With PBE0-D3(BJ)/SMD//B3LYP-D4, we obtain for HF2⁻ attack on a Hf(OH)3-OHf(OH)3 cluster representing HfO2 with Hf–O bond rupture in aqueous medium (plus 4 explicit H2O, etchant conc. 1 M, route beginning with attachment of the incoming group to the metal) (remark: this method missed its lab check; the change with temperature is unreliable; the metal has fewer neighbors than in many solids, so may react far more easily than its film; the metal may hold too few waters; ωB97M-V's barriers on metals are below measured ones; forms with a further bridge, which can be much lower, were left out) a log10 of the Eyring rate per bond in s⁻¹ (80 °C, 1 mol/L of etchant) of 4.6.

Calculations on the aqueous cleavage of the Si-F bond of Si(SiH3)3-F (a cluster model of silicon after a halogen's etch) by acid hydrolysis with H3O⁺ (4 further explicit waters, etchant at 1 mol/L, associative path) with r2SCAN-D4/SMD//B3LYP-D4 (remark: this method missed its lab check; the change with temperature is unreliable; rough, as its top isn't a saddle; probably too high, as the hydronium must stay beside the bond) yield a log10 of the Eyring rate per bond in s⁻¹ (80 °C, 1 mol/L of etchant) of 0.2 and a log10 of the Eyring rate per bond in s⁻¹ (160 °C, 1 mol/L of etchant) of 1.1.

Calculations on In–Sb bond scission in InCl2(H2O)-SbH2, a molecular model of InSb, via acidic hydrolysis with H3O⁺ in water (extra explicit H2O: 3, etchant: 1 mol/L, reaction type: hydrolysis) with r2SCAN-D4/SMD//B3LYP-D4 (remark: this method missed its lab check; the metal has fewer neighbors than in many solids, so may react far more easily than its film; the metal may hold too few waters; ωB97M-V's barriers on metals are below measured ones) yield a log10 of the Eyring rate per bond in s⁻¹ (25 °C, 1 mol/L of etchant) of -4.2.

With PBE0-D3(BJ)/SMD//B3LYP-D4, we obtain for the aqueous cleavage of the Si-N bond of Si(NH2)3-N(SiH3)2 (a cluster model of silicon nitride) by H2O2 with its O-O bond intact (explicit solvation by 3 further H2O, 1 mol dm⁻³ etchant, by an associative mechanism) (remark: this method missed its lab check; the change with temperature is unreliable; probably overstates the barrier, as another protonated group would leave first; rough, as its top isn't a saddle; ωB97M-V's Si-N barriers are far below those from measured etch rates) a log10 of the Eyring rate per bond in s⁻¹ (80 °C, 1 mol/L of etchant) of 1.8.

With r2SCAN-D4/SMD//B3LYP-D4, we obtain for the SiH(SiH3)2-SiH3 + HO2⁻ reaction in water (Si–Si bond oxidation, silicon cluster model) (with 4 extra water molecules treated explicitly, 1 mol L⁻¹ etchant, oxidation via a multistep mechanism) (remark: this method missed its lab check; the change with temperature is unreliable) a log10 of the Eyring rate per bond in s⁻¹ (80 °C, 1 mol/L of etchant) of 6.2.

With PBE0-D3(BJ)/SMD//B3LYP-D4, we obtain for the SiF3-SiH2SiH3 + CH3CO3H reaction (aqueous Si-Si oxidation, cluster model of Si) (with 3 extra water molecules treated explicitly, 1 mol L⁻¹ etchant, oxidation via a multistep mechanism) (remark: this method missed its lab check; the change with temperature is unreliable) a log10 of the Eyring rate per bond in s⁻¹ (80 °C, 1 mol/L of etchant) of 6.1.

Calculations on the aqueous cleavage of the W-O bond of WO2(OH)-OWO2OH (a cluster model of WO3) by NH3 (3 further explicit waters, etchant at 1 mol/L, a path on which the metal first binds the new group) with ωB97M-V/C-PCM//B3LYP-D4 (remark: this method missed its lab check; the change with temperature is unreliable; the metal has fewer neighbors than in many solids, so may react far more easily than its film; the metal may hold too few waters; ωB97M-V's barriers on metals are below measured ones; forms with a further bridge, which can be much lower, were left out) yield a log10 of the Eyring rate per bond in s⁻¹ (80 °C, 1 mol/L of etchant) of 5.1.

With ωB97M-V/C-PCM//B3LYP-D4, we obtain for the aqueous cleavage of the Ge-O bond of GeH3-OH by water (3 further explicit waters, in pure water, associative path) (remark: this method missed its lab check; the change with temperature is unreliable) a log10 of the Eyring rate per bond in s⁻¹ (80 °C, in pure water) of -3.4 and a log10 of the Eyring rate per bond in s⁻¹ (160 °C, in pure water) of -1.8.

With ωB97M-V/C-PCM//B3LYP-D4, we obtain for Si–O bond cleavage in Si(OSiH3)2(OH)-OSiH3 (a cluster model of SiO2) by H3PO4 together with H3O⁺ in aqueous solution (with 3 extra water molecules treated explicitly, 1 mol L⁻¹ preassembled etchant, via an associative pathway) (remark: this method missed its lab check; the change with temperature is unreliable) a log10 of the Eyring rate per bond in s⁻¹ (80 °C, 1 mol/L of preassociated etchant) of -2.2 and a log10 of the Eyring rate per bond in s⁻¹ (160 °C, 1 mol/L of preassociated etchant) of -1.7.

With ωB97M-V/C-PCM//B3LYP-D4, we obtain for the wet-etch step in which H3PO4 in water breaks the W-O bond of the WO3 cluster model WO2(OH)-OWO2OH (plus 6 explicit H2O, etchant conc. 1 M, route beginning with attachment of the incoming group to the metal) (remark: this method missed its lab check; the change with temperature is unreliable; the vibrations don't confirm a saddle; the metal has fewer neighbors than in many solids, so may react far more easily than its film; the metal may hold too few waters; ωB97M-V's barriers on metals are below measured ones; forms with a further bridge, which can be much lower, were left out) a log10 of the Eyring rate per bond in s⁻¹ (80 °C, 1 mol/L of etchant) of 3.1 and a log10 of the Eyring rate per bond in s⁻¹ (160 °C, 1 mol/L of etchant) of 4.8.

With r2SCAN-D4/SMD//B3LYP-D4, we obtain for the aqueous cleavage of the Ti-O bond of Ti(OH)3-OTi(OH)3 (a cluster model of TiO2) by HBr (3 further explicit waters, etchant at 1 mol/L, its parts already together, a path on which the metal first binds the new group) (remark: this method missed its lab check; the change with temperature is unreliable; rough, as its top isn't a saddle; the metal has fewer neighbors than in many solids, so may react far more easily than its film; the metal may hold too few waters; ωB97M-V's barriers on metals are below measured ones; forms with a further bridge, which can be much lower, were left out) a log10 of the Eyring rate per bond in s⁻¹ (80 °C, 1 mol/L of preassociated etchant) of 4.6.

With ωB97M-V/C-PCM//B3LYP-D4, we obtain for the wet-etch step in which H3PO4 in water breaks the Si-O bond of the SiO2 cluster model Si(OH)2F-OSiH3 (explicit solvation by 4 further H2O, 1 mol dm⁻³ etchant, by an associative mechanism) (remark: this method missed its lab check; the change with temperature is unreliable) a log10 of the Eyring rate per bond in s⁻¹ (80 °C, 1 mol/L of etchant) of 0.4 and a log10 of the Eyring rate per bond in s⁻¹ (160 °C, 1 mol/L of etchant) of 0.8.

Calculations on the aqueous cleavage of the Si-Si bond of SiH(OSiH3)(SiH3)-SiH3 (a cluster model of silicon's native oxide) by F⁻ with NH4⁺ (with 3 extra water molecules treated explicitly, 1 mol L⁻¹ preassembled etchant, via an associative pathway) with ωB97M-V/C-PCM//B3LYP-D4 (remark: this method missed its lab check; the change with temperature is unreliable) yield a log10 of the Eyring rate per bond in s⁻¹ (80 °C, 1 mol/L of preassociated etchant) of 0.1.

Calculations on the aqueous cleavage of the Si-O bond of Si(NH2)3-OSiH3 (a cluster model of silicon oxynitride) by OH⁻ with N(CH3)4⁺ (3 further explicit waters, etchant at 1 mol/L, its parts already together, associative path) with LC-ωPBE-D3(BJ)/SMD//B3LYP-D4 (remark: this method missed its lab check; the change with temperature is unreliable) yield a log10 of the Eyring rate per bond in s⁻¹ (80 °C, 1 mol/L of preassociated etchant) of 2.3.

Calculations on NH2O⁻-induced rupture of the Si–H bond of SiH3-H in aqueous media (explicit solvation by 3 further H2O, 1 mol dm⁻³ etchant, by an associative mechanism) with LC-ωPBE-D3(BJ)/SMD//B3LYP-D4 (remark: this method missed its lab check; the change with temperature is unreliable) yield a log10 of the Eyring rate per bond in s⁻¹ (80 °C, 1 mol/L of etchant) of 1.1.

Calculations on Ta-N scission by HCl at an oxidized Ta nitride surface (aqueous, cluster model TaO(OH)2-NHTaO(OH)2) (3 additional explicit water molecules, 1 M preassociated etchant, incoming ligand binds to the metal first) with LC-ωPBE-D3(BJ)/SMD//B3LYP-D4 (remark: this method missed its lab check; the change with temperature is unreliable; the metal has fewer neighbors than in many solids, so may react far more easily than its film; the metal may hold too few waters; ωB97M-V's barriers on metals are below measured ones; forms with a further bridge, which can be much lower, were left out) yield a log10 of the Eyring rate per bond in s⁻¹ (80 °C, 1 mol/L of preassociated etchant) of 5.4.